1. TiSi3C4 (P3m1): r2SCAN0 calculated Eg 2.40 eV
2. Au₂SiP₂ (No. 63), external pressure of 4.5 GPa: r²SCAN largest P–ligand distance in the first coordination shell 2.297 Å, volume change -4.390 %
3. Bi2Se3O10 (C2/c): GGA-PBE calculated Eg 3.26 eV
4. anatase-type ZrO₂, uniaxial [001] strain of +0.5%: GGA-PBEsol strain averaged over the two transverse directions -0.163 %
5. ordered W₀.₅Mo₀.₅HfS₂.₅Se₁.₅ (No. 6): PBE+D3(BJ) calculated Eg 0.00 eV
6. CoRu3Si4 (Pm), +1.5% uniaxial strain along [100]: GGA-PBE V/N 13.3 Å³/atom
7. GaBNAs (R3m), at 2 GPa: r²SCAN near-Fermi-level density of states (DOS, window half-width ≈ 0.2 eV) 0.125 states/eV per atom
8. ordered Hf₀.₂₅Zr₀.₅Ti₀.₂₅O₂ (No. 6), uniaxial [100] strain of +3.6%: PET-MAD-S 1.6 (machine-learned potential) V/N 19.9 Å³/atom
9. Y₂In₂AlN₅ (No. 166), +3% biaxial (0001) strain at constant perpendicular cell length: GGA-PBEsol harmonic mean of the directional hole effective masses 0.650 m0, elastic strain energy 29.05 meV atom⁻¹, average in-plane stress (tensile positive) 11.87 GPa
10. BaCdAsF (No. 129), uniaxial [001] strain of +1%: PBE0@PBE calculated Eg 2.40 eV
11. ordered In₀.₂₅Ga₀.₇₅As₀.₅Sb₀.₅ (No. 35), (001)-plane biaxial strain: +1%: SevenNet-0 (machine-learned potential) lowest zone-center optical phonon frequency (negative if imaginary) 60.34 cm⁻¹
12. LaYRu6Sn4 (P6/mmm): BLYP calculated Eg 0.00 eV